First-principles data

tetragonal Au2O4Sr (space group I41/a)
functional: DD-r²SCANH with spin-orbit coupling
calculated band gap: 3.37 eV